According to PBEsol (partly with r²SCAN force constants) + T-matrix and Boltzmann transport, Cr substituting for B (CrB) in cubic BAs (space group F-43m) (defect conc. 1E20/cm3, q = +1, 2 unpaired e⁻, excl. free-carrier scattering) (remark: the same calculation in r2SCAN missed its lab check on dopants that give free carriers; leaves out scattering by the defect's spin or reorientation; from a small supercell, whose images affect the defect strongly) has a lattice thermal conductivity at 300 K (with only the defect's mass change) of 354 W/(m K) and a lattice thermal conductivity at 300 K (with only the defect's force-constant change) of 130 W/(m K).
According to DFT-r2SCAN, Cu substituting for Zr (CuZr) in m-ZrO2 (most stable geometry for each charge state) (remark: the spin is unsure; not checked against measurements) has a transition level above valence band (-1/-2) of 1.23 eV, a pressure coefficient of the transition level's height above the valence band (-1/-2) of 24 meV/GPa and a pressure coefficient of the transition level's depth below the conduction band (-1/-2) of -23 meV/GPa.
At the RPBE on rescaled PBEsol geometries level, the [010] step on the (100) surface of Al (space group Fm-3m) (obtained from the unreconstructed stepped (301) surface with single-layer steps and 6.0 Å terraces) (remark: the same calculation in r2SCAN+rVV10 missed its lab check) shows a step formation energy per period of 187 meV and a step formation energy per length of 46.0 meV/Å.
According to transition-state theory on HSE06-D3(BJ)//r²SCAN+rVV10, tricarbonyl(trimethylenemethane)ruthenium adsorbed on a full inhibitor layer of acetic acid (bound by AcOH + OH* → C2H3O2* + H2O; 5.6 per nm²) on Cu2O(100) with 5.6 bridging OH per nm² (a model of copper's native oxide) (1.43 nm² cell, gas at 10 Pa) (remark: not checked against measurements; with estimated vibrations) has a log10 of the equilibrium fractional coverage by the intact molecule, ignoring reactions (250 °C) of -10.2.
According to transition-state theory on r²SCAN+rVV10, the reaction Mo(CO)6 → Mo(CO)5* + CO at a full inhibitor layer of (dimethylamino)dimethyl(octyl)silane (bound by SiMe2(nOct)(NMe2) + H* → SiC10H23* + C2H7N; 2.7 per nm²) on amorphous Al2O3 with 7.2 OH per 100 Å² of surface (1.11 nm² slab cell, gas phase at 10 Pa) (remark: not checked against measurements; from a constrained structure, not a true saddle; one patch of a glass that a learned potential made; the slab has a lower form; with estimated vibrations) has a Arrhenius activation energy of the reaction from the adsorbed state (250 °C) of 6.38 eV, a log10 of the prefactor of the reaction from the adsorbed state in s⁻¹ (250 °C) of 12.3, a log10 of the rate constant of the reaction from the adsorbed state in s⁻¹ (250 °C) of -49.2 and a log10 of the reaction probability per collision (250 °C) of -59.8.
At the DFT-PBEsol level, polar orthorhombic Hf0.5Zr0.5O2 with Si substituting for 6.25% of the cations (epitaxial constraint: polar phase (001), biaxial strain +1%, orientation of lowest energy for this phase, 1 SQS, Hf15Zr15Si2O64) (remark: not checked against measurements) shows an energy relative to the monoclinic film of 52.3 meV per formula unit.
According to r²SCAN ΔSCF, a Ga atom (with a share of the trapped electrons; neighbours O at 1.88, 1.93 and 1.94 Å; nearest metal Zn at 2.40 Å; 1.53 Å from the defect) at an O vacancy holding one H (charge -1; as H on metal; the missing O was bonded to 2 In and 1 Zn; nearest metals Zn at 1.4 Å, Ga at 1.5 Å, In at 2.4 Å, Zn at 2.9 Å and Zn at 3.5 Å) in amorphous InGaZnO4 cooled from the melt at 3 K/ps (remark: not checked against measurements; a learned potential made the glass; metals trap two of the electrons, and in HSE06 such forms are almost never as stable as charge +1; without the cell's charged background, about 0.2 eV higher per unit of positive charge) has a core-level Ga 2p binding-energy shift (relative to its element's mean in the defect-free film) of -0.37 eV.
According to HSE06 (relaxed in HSE06), an extra H2O (molecular or dissociated to form two hydroxyls) in amorphous In2O3 (remark: a learned potential made the glass; not checked against measurements, and a related check on crystals missed) has a standard deviation over sites beside voids of the energy as two hydroxyls less that as the whole molecule of 0.30 eV.